Computed values

Compound  Symmetry  Method  Result
tetragonal CaLaSn6  P4/mmm  PET-OMAD-S (machine-learned potential)  GH 18.75 GPa; VRH Young's modulus 50.39 GPa; C11 68.25 GPa; C12 47.03 GPa; C13 46.30 GPa; C33 68.57 GPa
monoclinic ZrSnS4  Pc  GGA-PBEsol  lattice parameter a 6.043 angstrom; b-axis length 6.475 angstrom; c-axis lattice parameter 6.326 angstrom; mass density 4.580 g/cc; average nearest-neighbour interatomic distance 2.545 angstrom; interaxial angle β in the conventional cell 97.81 °
Fe2RuZn  Fm-3m  SevenNet-l3i5 (machine-learned potential)  volume per atom 13.0 Å^3/atom
orthorhombic Ge3Si3N8  Imm2  optB88-vdW  ΔHf -0.64 eV atom⁻¹